Sm₃TaO₇ in Ama2 / DFT-PBEsol / minimum principal piezoelectric strain coefficient for a field along the polar axis: -8.4 pC/N / k²_max (thickness-shear mode): 19.1 % / max. clamped-film piezoelectric constant e31,f: 2.34 C/m² / highest thin-film figure of merit for energy harvesting (e31,f²/ε): 16.3 GPa
LiCaLaN₂ in P3m1 / DFT-PBEsol / minimum principal piezoelectric strain coefficient for a field along the polar axis: -8.5 pC/N / k²_max (thickness-shear mode): 56.7 % / max. clamped-film piezoelectric constant e31,f: 5.17 C/m² / highest thin-film figure of merit for energy harvesting (e31,f²/ε): 50.4 GPa
(H₃O)MgF₃ in R3 / DFT-PBEsol / minimum principal piezoelectric strain coefficient for a field along the polar axis: -0.4 pC/N / k²_max (thickness-shear mode): 1.4 % / max. clamped-film piezoelectric constant e31,f: 0.35 C/m² / highest thin-film figure of merit for energy harvesting (e31,f²/ε): 1.9 GPa
Nd3CuSnS7 in P63 / DFT-PBEsol / minimum principal piezoelectric strain coefficient for a field along the polar axis: -14.3 pC/N / k²_max (thickness-shear mode): 13.8 % / max. clamped-film piezoelectric constant e31,f: 1.30 C/m² / highest thin-film figure of merit for energy harvesting (e31,f²/ε): 8.5 GPa
CsV₃O₆(SeO₃)(TeO₃) in P6₃ / DFT-PBEsol / minimum principal piezoelectric strain coefficient for a field along the polar axis: 3.7 pC/N / k²_max (thickness-shear mode): 2.1 % / max. clamped-film piezoelectric constant e31,f: 0.45 C/m² / highest thin-film figure of merit for energy harvesting (e31,f²/ε): 2.0 GPa
ordered Zr₀.₅Ti₀.₅O₂ in Pca2₁ / DFT (LDA) / minimum principal piezoelectric strain coefficient for a field along the polar axis: -1.7 pC/N / k²_max (thickness-shear mode): 1.3 % / max. clamped-film piezoelectric constant e31,f: 0.92 C/m² / highest thin-film figure of merit for energy harvesting (e31,f²/ε): 2.1 GPa